Computed values

Compound & Space group & Theory & Result \\
\hline
Ga1 Ir1 Mg1 Ti1 & F-43m, no. 216 & SCAN+rVV10 & hole effective mass (harmonic mean over directions) 0.659 mₑ \\
H1 K3 O4 Se1 & P-43m, no. 215 & DFT-LDA & hole effective mass (harmonic mean over directions) 2.237 mₑ; polycrystalline shear modulus in the Voigt-Reuss-Hill approximation 15.81 GPa; Young's modulus E in the Hill approximation 41.15 GPa; c11 49.52 GPa; c12 26.99 GPa \\